AuHg2InS4 (Pmn21) by DFT (PBEsol) (remark: without LO-TO splitting) → highest Γ-point phonon frequency 348 cm^-1